With RPBE//r²SCAN+rVV10, we obtain for a neutral Sb atom on As's site in clean InAs(001)-(2×4)β2 (2.96 nm² supercell) (remark: r2SCAN+rVV10 missed its lab check) a segregation energy from the seventh atomic layer to the top atomic layer (negative if favourable) of -0.40 eV, a segregation energy from the seventh atomic layer to the third atomic layer (a fourfold site) (negative if favourable) of -0.26 eV, a segregation energy from the seventh atomic layer to the third atomic layer (a threefold site next to one anion) (negative if favourable) of -0.38 eV and a segregation energy from the seventh atomic layer to the fifth atomic layer (negative if favourable) of -0.11 eV.
With RPBE//r²SCAN+rVV10, we obtain for a neutral Si atom on As's site in clean GaAs(001)-β2(2×4) (2.55 nm² cell) (remark: r2SCAN+rVV10 missed its lab check; a carrier lies partly on the slab's underside; may include the trapping of the dopant's carrier) a segregation energy from the seventh atomic layer to the top atomic layer (negative if favourable) of 0.02 eV, a segregation energy from the seventh atomic layer to the third atomic layer (a fourfold site) (negative if favourable) of -0.02 eV, a segregation energy from the seventh atomic layer to the third atomic layer (a threefold site next to one anion) (negative if favourable) of -0.05 eV and a segregation energy from the seventh atomic layer to the fifth atomic layer (negative if favourable) of 0.05 eV.